First-principles data

We ran ωB97M-V//r2SCAN+rVV10 on a neutral As atom on P's site in clean (2×2)-reconstructed InP(111)A surface (cell cross-section 1.80 nm² parallel to the surface) (remark: r2SCAN+rVV10 missed its lab check) and found that its ΔE_seg(6→2, 4-fold site), negative = favourable is -0.10 eV, its E_seg(L6→L2, threefold), negative for favourable segregation is -0.20 eV and its E_seg(6→4), negative = favourable is -0.04 eV.